RPBE//rev-vdW-DF2 predicts that an adlayer of OH on Si-terminated NiSi2(111) (1.15 nm² cell) (remark: not checked against measurements) has a ΔEf per adsorbate at 0.9 nm^-2 vs. H2O(g) and H2(g), mean of -0.86 eV, a ΔEf per adsorbate at 3.5 nm^-2 vs. H2O(g) and H2(g), mean of -0.86 eV, a ΔEf per adsorbate at 5.2 nm^-2 vs. H2O(g) and H2(g), mean of -0.80 eV and a ΔEf per adsorbate at 7.8 nm^-2 vs. H2O(g) and H2(g), mean of -0.75 eV.
r2SCAN+rVV10//rev-vdW-DF2 gives the reaction Co(acac)* → Co* + acac* on Al/Co-terminated CoAl(110) (acac: acetylacetonate) (remark: this method puts whole depositions too far uphill; the energy of spin polarization is rev-vdW-DF2's; the program warned about an electronic state; the slab's lower magnetic state isn't used) a reaction energy E_rxn, non-interacting separate adsorbates of 0.08 eV.
r2SCAN+rVV10 on rescaled r2SCAN geometries gives the V_Al–F complex in titanium trialuminide in #139 (energetically most favorable Al site) (remark: not checked against measurements) a log10 of the vacancy concentration per host atom required to trap 50% of the F at 100 °C of -25.6, a log10 of the vacancy concentration per host atom required to trap 50% of the F at 400 °C of -14.5 and a log10 of the vacancy concentration per host atom required to trap 50% of the F at 800 °C of -9.4.
HSE06 on r2SCAN geometries predicts that an O atom (bonded to 2 In and 1 Ga; 3.39 Å from the defect) at interstitial H (charge -1; as H on metal; nearest metals In at 2.1 Å, In at 2.1 Å, Zn at 2.7 Å, Ga at 2.7 Å and In at 2.7 Å) in amorphous form of InGaZnO4 (remark: such values missed their lab check; a learned potential made the glass; usually not the lowest form at this charge) has a ¹⁷O quadrupolar coupling constant C_Q of -4.17 MHz.